{"formula": "AlGaBAs3(100) surface", "sg": "Imm2, #44", "case": "9.4 Å film", "xc": "HISS", "ionization energy [eV]": 5.34}
{"formula": "InNiCoSb", "sg": "Pmma, #51", "case": "neutral Co-on-Sb antisite defect, 32-atom cell", "xc": "r²SCAN", "mean outward shift of the defect site's first shell of neighbours [Å]": -0.019, "largest shift of a host atom [Å]": 0.124}
{"formula": "Ca3Al2Si2", "sg": "Immm", "case": "(010) surface, 11.1 Å film", "xc": "BLYP", "work function [eV]": 2.26}
{"formula": "Ti3Al4C6", "sg": "R-3m, #166", "case": "Hf-for-Ti substitution (site 2 of 2), 1 in 12", "xc": "MACE-MPA-0 (machine-learned potential)", "substitution energy [eV]": -0.53}